DFT results

When an O atom (bonded to 1 In and 2 Ga; 3.03 Å from the defect) at interstitial H (charge +1; as a hydroxyl; nearest metals Zn at 2.4 Å, Zn at 2.6 Å, In at 2.7 Å, Ga at 3.0 Å and In at 3.0 Å) in amorphous phase of InGaZnO4 (270 K/ps quench) is calculated with HSE06 on r²SCAN geometries (remark: such values missed their lab check; a learned potential made the glass; includes a lasting rearrangement of the glass), the C_Q (e²qQ/h) of ¹⁷O is 5.42 MHz.